Simulation summary

The (110) surface of Cs2GeBr6 in Fm-3m (7.5 Å film) was studied in PBEsol, where its surface formation energy equals 0.10 J/m^2.
Within HSE06, an Al5Ni2Rh2Ir(11-20) slab in R3m (4.2 Å slab) (remark: doubtful: it includes the strain energy of another functional's geometry) is found to have a surface formation energy of 1.99 J/m^2.
a Zn2Hg2SeTe3(11-20) slab in P3m1 (6.6 Å slab) was studied in PET-OMAD-S (machine-learned potential), where its surface formation energy equals 0.21 J/m^2.
a Cd2BeSeTe2(100) slab in I-4m2 (8.5 Å slab) was studied in rev-vdW-DF2 (remark: doubtful: it includes the strain energy of another functional's geometry), where its surface formation energy equals 0.39 J/m^2.
a Cu4CaP2(001) slab in P42/mnm (5.6 Å slab) was studied in BLYP (remark: doubtful: it includes the strain energy of another functional's geometry), where its surface formation energy equals 0.88 J/m^2.
Within PBEsol, a strontium dioxide(100) slab in Immm (14.7 Å slab) is found to have a surface formation energy of 0.83 J/m^2.
a GaAu2Mg(10-10) slab in P63/mmc (7.6 Å slab) was studied in PET-OMat-S (machine-learned potential), where its surface formation energy equals 1.00 J/m^2.
Within LAK, an InNaSe2(11-20) slab in R-3m (9.9 Å slab) (remark: doubtful: it includes the strain energy of another functional's geometry) is found to have a surface formation energy of 0.44 J/m^2.
Within PET-OMat-S (machine-learned potential), the (11-20) surface of RbAlPH in P63mc (4.0 Å film) is found to have a surface formation energy of 0.35 J/m^2.
Within MEAM (force field), a CoFe3Mn(010) slab in Cmmm (9.9 Å slab) is found to have a surface formation energy of 2.33 J/m^2.
a NiScC2(100) slab in P4/nmm (10.0 Å slab) was studied in r2SCAN+rVV10, where its surface formation energy equals 2.48 J/m^2.
Within r2SCAN, a Sc5SbSe5(100) slab in C2/m (17.3 Å slab) is found to have a surface formation energy of 1.29 J/m^2.
a zinc telluride(110) slab (12.8 Å slab) was studied in LAK (remark: doubtful: it includes the strain energy of another functional's geometry), where its surface formation energy equals 0.32 J/m^2. Experimentally, the (110) surface of ZnTe (F-43m) has a surface energy of 0.56 J/m² ((110) face, fracture energy, fracture experiments).
The (11-20) surface of Zr2TiVN4 in R3m (7.7 Å film) was studied in PBEsol, where its surface formation energy equals 2.62 J/m^2.
Within HSE06, a Ga2Rh4La3(010) slab in C2/m (6.3 Å slab) (remark: doubtful: it includes the strain energy of another functional's geometry) is found to have a surface formation energy of 1.15 J/m^2.
an AlVO3(100) slab in P21/m (14.7 Å slab) was studied in PBEsol (remark: not the ground state), where its surface formation energy equals 1.42 J/m^2.
Within r2SCAN, a Nb3ZrC2N2(110) slab in P4/mmm (6.7 Å slab) is found to have a surface formation energy of 1.48 J/m^2.
Within r2SCAN+SOC, the (110) surface of Y2AgSe in Cmcm (7.8 Å film) (remark: doubtful: it includes the strain energy of another functional's geometry) is found to have a surface formation energy of 1.20 J/m^2.
a titanium(II) selenide(11-20) slab in P-6m2 (10.1 Å slab) was studied in r2SCAN+SOC (remark: doubtful: it includes the strain energy of another functional's geometry), where its surface formation energy equals 1.28 J/m^2.
an AuK5Cl4(010) slab in C2/m (4.4 Å slab) was studied in PBEsol, where its surface formation energy equals 0.22 J/m^2.
The (101) surface of PtCu4 in I4/mmm (10.8 Å film) was studied in HSE06 (remark: doubtful: it includes the strain energy of another functional's geometry), where its surface formation energy equals 1.60 J/m^2.
Within PBEsol, an aluminum(III) oxide(010) slab in C2/c (5.7 Å slab) is found to have a surface formation energy of 1.67 J/m^2. Measurements on Al2O3 (phase not stated) find a mean surface energy of 0.905 J/m² (face).
Within r2SCAN, the (100) surface of K3NiO2 in P42/mnm (9.0 Å film) is found to have a surface formation energy of 0.58 J/m^2.
The (110) surface of Ru4PdSi5 in P4/mmm (8.2 Å film) was studied in HSE06 (remark: doubtful: it includes the strain energy of another functional's geometry), where its surface formation energy equals 1.54 J/m^2.